1. NaRhSe2 [R3m, rhombohedral]: HSEsol calculated E_gap 1.51 eV
2. ordered Sn0.4Ge0.6 [R3m, rhombohedral]: DFT (PBEsol) bulk modulus B 54 GPa